Relaxed structures from a DFT study of interstitial Cu at the Ga core of the perfect 60° dislocation in GaAs (F-43m)

They can include metastable forms and reference structures, such as a clean host or a free molecule. Learned potentials proposed many of the starting structures, and made any amorphous part.

The defect in the dipole's cell (As288CuGa288, charge -3), relaxed in r2SCAN:
577
Lattice="18.9511 -19.7375 -0.8986 22.6495 19.7375 0.508 0 0 16.0337" pbc="T T T"
As 24.753 -0.438 -0.219
As 22.987 -3.712 0.012
Ga 18.325 -2.875 0
Ga 25.29 -2.866 0.015
Ga 23.161 -6.17 0.141
As 16.089 -3.75 0.09
As 30.348 -3.403 0.131
As 20.678 -16.85 0.221
Ga 23.046 -16.021 0.215
As 23.201 -13.553 0.242
As 25.607 -10.267 0.23
Ga 20.919 -9.45 0.227
As 20.856 -6.992 0.166
As 27.953 -6.906 0.196
Ga 16.255 -6.19 0.23
Ga 30.299 -5.949 0.243
Ga 16.141 -16.029 0.276
As 16.285 -13.574 0.339
Ga 25.56 -12.756 0.254
Ga 18.583 -12.736 0.273
As 18.617 -10.281 0.274
Ga 27.953 -9.421 0.265
Ga 14.057 -9.477 0.4
As 14.001 -7.054 0.399
Ga 11.634 -3.022 0.421
Ga 32.964 -2.738 0.401
As 11.133 -0.646 0.389
As 11.774 -10.281 0.53
As 33.812 -0.377 0.507
Ga 9.463 -6.377 0.631
As 7.154 -7.068 0.738
As 40.503 -0.427 0.658
Ga 36.147 0.411 0.691
As 9.461 -3.991 0.751
As 36.496 2.874 0.84
Ga 5.169 -2.861 0.884
Ga 30.44 0.779 1.036
Ga 32.132 3.921 1.027
Ga 34.432 7.051 0.985
As 5.719 -0.443 1.08
Ga 8.139 0.332 1.071
Ga 1.249 0.448 1.052
As 8.828 2.745 1.142
As 32.136 6.326 1.066
Ga 29.81 10.254 1.182
As 29.878 3.148 1.257
Ga 11.359 3.457 1.269
As 11.316 6.007 1.251
Ga 13.653 6.932 1.326
Ga 27.576 7.042 1.298
As 13.654 9.45 1.267
As 27.518 9.475 1.292
Ga 16 10.285 1.331
As 16.053 12.772 1.31
Ga 25.485 3.716 1.44
As 18.404 6.155 1.412
As 25.316 6.17 1.379
Ga 20.714 6.984 1.417
As 20.665 9.448 1.382
Ga 22.972 10.279 1.366
As 23.022 12.74 1.387
Ga 18.413 13.576 1.38
Ga 25.322 13.6 1.352
As 18.619 16.044 1.424
As 25.499 16.051 1.426
As 14.433 -0.541 1.547
As 16.249 2.84 1.468
As 23.225 2.861 1.533
Ga 18.556 3.688 1.503
Ga 21.002 16.88 1.457
As 28.346 -0.299 1.722
Ga 16.661 0.389 1.67
As 21.345 -0.435 1.762
Ga 23.611 0.414 1.762
As 19.503 -3.715 2.026
As 26.604 -3.636 2.047
Ga 21.778 -2.876 1.987
Ga 14.919 -2.928 2.075
Ga 28.95 -2.697 2.054
Ga 19.554 -16.016 2.23
Ga 22.044 -12.728 2.246
As 22.091 -10.263 2.232
Ga 24.42 -9.441 2.224
As 17.406 -7.015 2.233
As 24.383 -6.968 2.156
Ga 19.682 -6.169 2.162
Ga 26.711 -6.109 2.175
As 17.229 -16.871 2.267
As 19.718 -13.557 2.27
As 29.117 -10.307 2.289
Ga 17.469 -9.463 2.283
As 31.468 -6.873 2.282
Ga 15.164 -12.742 2.355
As 15.187 -10.303 2.384
Ga 12.855 -6.268 2.421
Ga 33.853 -6.12 2.415
As 12.739 -3.854 2.405
As 34.035 -3.651 2.446
Ga 32.504 0.664 2.387
Ga 10.624 -9.531 2.558
As 10.601 -7.129 2.61
Ga 36.47 -2.86 2.552
As 37.118 -0.453 2.703
Ga 39.45 0.425 2.679
Ga 6.069 -6.222 2.768
Ga 8.452 -3.096 2.798
As 6.152 -3.786 2.865
Ga 35.427 3.751 2.859
As 33.151 2.996 2.98
As 35.527 6.187 2.953
As 9.045 -0.728 3.098
As 2.299 -0.412 3.059
Ga 4.668 0.435 3.087
As 5.222 2.865 3.116
Ga 7.662 3.625 3.143
Ga 30.992 7.063 3.112
As 7.765 6.117 3.164
Ga 10.142 6.903 3.233
As 30.961 9.478 3.162
Ga 12.485 10.34 3.246
As 12.668 2.711 3.312
Ga 28.823 3.815 3.35
As 28.721 6.253 3.287
Ga 26.386 10.316 3.294
As 26.413 12.751 3.339
Ga 13.139 0.238 3.431
Ga 14.989 3.643 3.429
As 14.879 6.129 3.356
As 21.881 6.162 3.429
Ga 17.209 6.975 3.399
Ga 24.17 6.991 3.386
As 24.109 9.45 3.364
As 17.175 9.452 3.351
Ga 19.506 10.275 3.383
As 19.561 12.743 3.39
Ga 21.893 13.571 3.398
Ga 24.43 16.896 3.448
As 19.767 2.864 3.532
As 26.612 2.9 3.466
Ga 22.053 3.702 3.516
As 22.093 16.031 3.459
As 17.876 -0.444 3.72
Ga 20.135 0.411 3.715
Ga 27.147 0.486 3.705
As 24.874 -0.411 3.775
As 23.01 -3.698 4.013
Ga 18.319 -2.879 4.006
Ga 25.322 -2.851 4.012
Ga 23.172 -6.16 4.144
As 16.084 -3.756 4.096
As 30.337 -3.416 4.143
As 20.662 -16.853 4.227
Ga 23.036 -16.022 4.222
As 23.195 -13.555 4.249
As 25.606 -10.267 4.237
Ga 20.919 -9.449 4.232
As 20.864 -6.988 4.171
As 27.952 -6.905 4.204
Ga 16.25 -6.198 4.236
Ga 16.113 -16.043 4.278
As 16.272 -13.585 4.341
Ga 25.557 -12.756 4.261
Ga 18.572 -12.742 4.279
As 18.616 -10.285 4.28
Ga 27.951 -9.418 4.272
Ga 30.297 -5.953 4.253
Ga 14.05 -9.494 4.403
As 13.997 -7.068 4.405
Ga 11.636 -3.019 4.43
Ga 32.895 -2.727 4.424
As 11.134 -0.643 4.398
As 33.553 -0.333 4.412
As 11.771 -10.314 4.531
Ga 9.463 -6.373 4.639
Ga 35.932 0.426 4.632
As 7.159 -7.073 4.746
As 40.476 -0.436 4.69
As 9.463 -3.989 4.758
As 36.457 2.861 4.843
Ga 5.162 -2.863 4.895
Ga 32.104 3.872 5.047
Ga 34.423 7.007 4.983
As 5.716 -0.445 5.095
Ga 8.138 0.331 5.082
Ga 1.228 0.446 5.071
As 32.124 6.284 5.089
As 8.829 2.745 5.152
Ga 29.817 10.247 5.193
Ga 11.36 3.459 5.278
As 11.317 6.01 5.259
Ga 13.652 6.937 5.334
Ga 27.557 7.096 5.266
As 13.653 9.457 5.275
As 27.509 9.512 5.28
Ga 16.001 10.28 5.348
As 16.059 12.761 5.336
As 29.892 3.017 5.372
As 18.405 6.162 5.423
As 25.32 6.169 5.384
Ga 20.716 6.987 5.428
As 20.663 9.454 5.394
Ga 22.973 10.281 5.374
As 23.015 12.742 5.399
Ga 18.418 13.565 5.404
Ga 25.322 13.587 5.365
As 25.492 16.042 5.442
As 16.254 2.841 5.476
As 23.22 2.863 5.535
Ga 18.561 3.693 5.51
Ga 25.481 3.709 5.477
As 18.623 16.025 5.465
Ga 20.997 16.87 5.478
As 14.436 -0.54 5.556
As 21.347 -0.437 5.742
Ga 16.665 0.39 5.68
Ga 23.613 0.414 5.718
As 28.289 -0.361 5.778
As 19.504 -3.715 6.029
Ga 21.781 -2.878 5.983
As 26.59 -3.656 6.058
Ga 14.921 -2.927 6.082
Ga 28.94 -2.737 6.075
Ga 19.533 -16.023 6.234
As 22.085 -10.269 6.238
Ga 24.414 -9.448 6.23
As 17.406 -7.015 6.238
As 24.374 -6.978 6.164
Ga 19.683 -6.169 6.165
Ga 26.7 -6.123 6.184
As 17.201 -16.879 6.271
As 19.707 -13.563 6.276
Ga 22.035 -12.734 6.252
As 29.115 -10.307 6.296
Ga 17.469 -9.463 6.289
As 31.463 -6.87 6.296
Ga 15.168 -12.742 6.362
As 15.188 -10.303 6.391
Ga 12.858 -6.268 6.426
Ga 33.846 -6.109 6.429
As 12.741 -3.854 6.412
As 34.012 -3.639 6.455
Ga 32.614 0.561 6.499
Ga 30.25 0.818 6.519
Ga 10.629 -9.531 6.555
As 10.604 -7.129 6.613
Ga 36.437 -2.843 6.566
As 36.961 -0.414 6.678
Ga 39.342 0.422 6.673
Ga 6.07 -6.225 6.773
Ga 8.455 -3.098 6.805
As 6.156 -3.789 6.869
Ga 35.437 3.757 6.883
As 33.185 2.953 6.982
As 35.534 6.189 6.962
As 9.052 -0.732 7.104
As 2.28 -0.411 7.074
Ga 4.657 0.435 7.098
As 5.217 2.864 7.121
Ga 7.66 3.625 7.149
Ga 31.002 7.055 7.132
As 7.764 6.117 7.171
Ga 10.141 6.903 7.24
As 30.971 9.473 7.175
As 12.67 2.71 7.319
Ga 28.768 4.002 7.281
As 28.679 6.391 7.275
Ga 12.483 10.343 7.257
Ga 26.395 10.292 7.317
Ga 13.139 0.237 7.438
Ga 14.991 3.643 7.435
As 14.879 6.129 7.362
As 21.889 6.157 7.436
Ga 17.207 6.979 7.412
Ga 24.178 6.992 7.391
As 24.111 9.448 7.371
As 17.173 9.459 7.371
Ga 19.503 10.279 7.399
As 19.555 12.748 7.419
As 26.419 12.733 7.351
Ga 21.888 13.573 7.414
As 19.771 2.862 7.54
As 26.637 2.874 7.473
Ga 22.056 3.695 7.527
As 22.08 16.033 7.486
Ga 24.419 16.895 7.461
As 17.893 -0.44 7.727
Ga 20.16 0.412 7.718
Ga 26.993 0.394 7.712
As 24.739 -0.439 7.776
As 22.988 -3.714 8.017
Ga 18.325 -2.876 8.012
Ga 25.29 -2.864 8.011
Ga 23.159 -6.172 8.15
As 16.089 -3.751 8.103
As 20.654 -16.855 8.227
Ga 23.031 -16.025 8.225
As 25.602 -10.271 8.244
Ga 20.915 -9.453 8.24
As 20.854 -6.995 8.178
As 27.946 -6.912 8.212
Ga 16.255 -6.192 8.242
As 30.325 -3.413 8.163
Ga 16.119 -16.039 8.297
As 23.192 -13.557 8.254
Ga 25.554 -12.76 8.268
Ga 18.573 -12.741 8.289
As 18.613 -10.285 8.288
Ga 27.948 -9.425 8.282
Ga 30.287 -5.956 8.271
As 16.274 -13.581 8.352
Ga 14.056 -9.484 8.409
As 14.001 -7.06 8.411
Ga 11.637 -3.022 8.438
As 11.136 -0.646 8.408
As 11.775 -10.294 8.536
Ga 32.895 -2.737 8.458
Ga 9.465 -6.378 8.645
As 33.56 -0.358 8.603
As 40.397 -0.413 8.694
Ga 35.924 0.422 8.736
As 7.158 -7.071 8.753
As 9.464 -3.993 8.766
Ga 5.171 -2.863 8.897
As 36.468 2.865 8.868
Ga 30.062 0.953 8.977
Ga 32.141 3.837 9.031
Ga 34.435 7.034 8.984
As 5.728 -0.447 9.094
Ga 8.146 0.331 9.086
Ga 1.181 0.448 9.073
As 32.154 6.265 9.108
As 8.83 2.745 9.157
Ga 29.815 10.251 9.198
As 29.822 3.31 9.322
Ga 11.361 3.458 9.284
As 11.317 6.008 9.265
Ga 13.654 6.934 9.34
Ga 27.566 7.063 9.336
As 13.653 9.452 9.281
As 27.516 9.49 9.319
As 18.407 6.154 9.427
As 25.317 6.167 9.398
Ga 20.717 6.981 9.431
As 20.667 9.445 9.399
Ga 15.994 10.301 9.365
Ga 22.975 10.275 9.381
As 23.023 12.735 9.402
As 16.037 12.794 9.367
Ga 18.398 13.596 9.424
Ga 25.326 13.59 9.366
As 25.503 16.042 9.44
As 16.252 2.839 9.483
Ga 18.559 3.687 9.517
Ga 25.489 3.71 9.459
As 18.571 16.068 9.502
Ga 20.96 16.886 9.496
As 14.438 -0.542 9.562
As 23.227 2.861 9.55
Ga 16.668 0.388 9.684
As 21.342 -0.436 9.772
As 28.194 -0.338 9.787
Ga 23.605 0.414 9.767
As 19.505 -3.712 10.039
Ga 21.781 -2.876 9.995
As 26.562 -3.656 10.057
Ga 14.922 -2.928 10.09
Ga 28.889 -2.727 10.064
Ga 19.548 -16.02 10.24
As 22.084 -10.268 10.246
Ga 24.411 -9.453 10.237
As 17.409 -7.007 10.247
As 24.365 -6.981 10.17
Ga 19.686 -6.166 10.175
Ga 26.687 -6.13 10.186
As 17.222 -16.866 10.286
As 19.715 -13.557 10.283
Ga 22.039 -12.733 10.259
As 29.11 -10.319 10.305
Ga 17.476 -9.452 10.297
As 31.452 -6.892 10.305
Ga 32.003 0.581 10.347
Ga 15.181 -12.721 10.371
As 15.193 -10.286 10.399
Ga 12.858 -6.27 10.435
As 12.741 -3.855 10.421
Ga 33.82 -6.07 10.472
Ga 10.627 -9.534 10.566
As 10.603 -7.132 10.623
As 33.926 -3.575 10.554
Ga 36.386 -2.789 10.625
Ga 39.312 0.435 10.722
Ga 6.071 -6.219 10.78
Ga 8.457 -3.097 10.812
As 36.905 -0.354 10.816
As 6.157 -3.784 10.877
Ga 35.476 3.803 10.899
As 33.213 2.954 11.042
As 35.541 6.228 10.969
As 9.053 -0.73 11.113
As 2.293 -0.414 11.051
Ga 4.665 0.434 11.089
As 5.215 2.863 11.124
Ga 30.995 7.059 11.126
Ga 7.659 3.621 11.154
As 7.761 6.112 11.178
Ga 10.139 6.896 11.247
As 30.964 9.475 11.177
As 12.669 2.71 11.328
As 28.708 6.29 11.339
Ga 12.482 10.328 11.26
Ga 26.385 10.318 11.322
Ga 13.143 0.237 11.446
Ga 14.99 3.642 11.444
Ga 28.8 3.861 11.425
As 14.879 6.128 11.37
As 21.881 6.158 11.445
Ga 17.209 6.971 11.415
Ga 24.169 6.99 11.402
As 17.177 9.449 11.37
As 24.111 9.447 11.38
Ga 19.508 10.271 11.399
As 19.566 12.738 11.408
As 26.417 12.751 11.358
Ga 21.897 13.568 11.413
As 19.767 2.861 11.548
As 26.604 2.907 11.502
Ga 22.051 3.699 11.532
As 22.097 16.027 11.468
Ga 24.433 16.892 11.457
As 17.879 -0.443 11.738
Ga 20.14 0.41 11.733
As 24.815 -0.416 11.809
Ga 27.065 0.483 11.762
As 22.998 -3.7 12.03
Ga 18.323 -2.878 12.023
Ga 25.302 -2.852 12.029
Cu 33.747 0.839 12.026
As 16.087 -3.753 12.113
As 20.665 -16.852 12.236
Ga 23.035 -16.028 12.234
Ga 20.933 -9.433 12.25
As 20.866 -6.978 12.188
As 27.885 -6.977 12.221
Ga 23.17 -6.159 12.161
As 30.142 -3.597 12.158
Ga 16.226 -15.929 12.307
As 23.188 -13.564 12.264
Ga 25.546 -12.776 12.277
Ga 18.614 -12.697 12.298
As 18.633 -10.252 12.298
As 25.582 -10.295 12.254
Ga 27.921 -9.467 12.29
Ga 16.253 -6.194 12.253
Ga 30.206 -6.077 12.27
As 16.322 -13.501 12.365
Ga 14.054 -9.486 12.421
As 13.999 -7.061 12.422
Ga 11.639 -3.02 12.446
As 11.139 -0.644 12.415
As 11.772 -10.299 12.549
Ga 32.543 -2.802 12.507
Ga 9.466 -6.374 12.654
As 31.842 -0.454 12.721
As 40.487 -0.432 12.66
As 7.158 -7.064 12.759
As 9.465 -3.989 12.775
Ga 5.169 -2.861 12.906
Ga 35.94 0.714 12.897
As 36.605 3.053 12.893
Ga 34.43 7.026 13.002
As 5.721 -0.443 13.099
Ga 8.141 0.33 13.093
Ga 1.236 0.448 13.059
Ga 32.136 3.888 13.054
As 32.13 6.297 13.107
As 8.828 2.745 13.165
Ga 29.814 10.26 13.201
Ga 11.359 3.457 13.292
As 11.315 6.007 13.274
Ga 13.652 6.932 13.35
Ga 27.549 7.106 13.314
As 13.651 9.45 13.291
As 27.508 9.52 13.315
As 16.06 12.762 13.348
As 29.955 2.95 13.364
As 18.405 6.155 13.437
As 25.312 6.176 13.408
Ga 20.716 6.981 13.443
As 20.667 9.446 13.407
Ga 15.998 10.277 13.362
Ga 22.975 10.278 13.389
As 23.023 12.738 13.41
Ga 18.419 13.568 13.413
Ga 25.326 13.591 13.381
As 25.501 16.044 13.45
As 16.252 2.839 13.493
Ga 18.56 3.688 13.526
Ga 25.462 3.718 13.498
As 18.63 16.031 13.457
Ga 21.006 16.873 13.482
As 14.437 -0.541 13.574
As 23.208 2.863 13.559
Ga 16.666 0.389 13.698
As 21.336 -0.437 13.775
As 28.219 -0.365 13.82
Ga 23.597 0.416 13.76
As 19.504 -3.711 14.05
Ga 21.781 -2.876 14.007
As 26.549 -3.673 14.086
Ga 14.922 -2.927 14.101
Ga 28.875 -2.759 14.109
As 24.362 -6.984 14.186
Ga 19.687 -6.164 14.186
Ga 26.684 -6.14 14.209
As 17.253 -16.855 14.293
Ga 19.57 -16.013 14.259
As 19.724 -13.553 14.295
Ga 22.046 -12.731 14.273
As 22.086 -10.267 14.258
As 29.113 -10.316 14.314
Ga 24.412 -9.454 14.251
Ga 17.479 -9.448 14.31
As 17.41 -7.004 14.258
As 31.458 -6.886 14.306
Ga 15.189 -12.71 14.389
As 15.196 -10.278 14.413
Ga 12.858 -6.268 14.445
Ga 33.844 -6.094 14.423
As 12.741 -3.854 14.43
As 34.005 -3.605 14.403
Ga 33.523 0.638 14.368
Ga 36.469 -2.813 14.545
Ga 30.315 0.696 14.465
Ga 10.627 -9.529 14.576
As 10.603 -7.127 14.632
As 37.144 -0.403 14.676
Ga 39.471 0.439 14.679
Ga 6.07 -6.221 14.79
Ga 8.454 -3.097 14.822
As 6.154 -3.785 14.887
Ga 35.483 3.841 14.906
As 33.223 3.023 15.006
As 35.547 6.254 14.998
As 9.046 -0.729 15.122
As 2.299 -0.407 15.066
Ga 4.669 0.436 15.103
As 5.219 2.865 15.136
Ga 30.985 7.082 15.128
Ga 7.66 3.623 15.165
As 7.762 6.114 15.188
As 30.961 9.493 15.184
As 12.667 2.709 15.336
Ga 28.807 3.913 15.288
As 28.695 6.32 15.285
Ga 10.14 6.898 15.259
Ga 12.484 10.332 15.276
Ga 26.391 10.305 15.342
As 14.877 6.127 15.379
Ga 17.208 6.97 15.425
Ga 24.17 6.998 15.412
As 17.178 9.446 15.377
As 24.109 9.453 15.391
Ga 19.507 10.269 15.408
As 19.567 12.736 15.416
As 26.417 12.744 15.373
Ga 21.897 13.568 15.422
Ga 13.137 0.237 15.455
As 26.63 2.882 15.485
Ga 14.988 3.641 15.452
Ga 22.048 3.697 15.549
As 21.883 6.159 15.456
As 22.101 16.028 15.48
Ga 24.435 16.9 15.467
As 19.765 2.862 15.561
As 17.887 -0.44 15.75
Ga 20.152 0.412 15.747
Ga 26.995 0.416 15.767
